First-principles data

formula  method  number of nuclear memory qubits per defect  inhomogeneous spin coherence time [µs]  Hahn-echo coherence time T_2 [ms]
negatively charged NV center in diamond with cap-site and back-site germanium, a strain of (−2%, +2%, +2%) and a ¹³C abundance of 0.57%  VASP (PBE) and PyCCE  0.166  4.23  1.69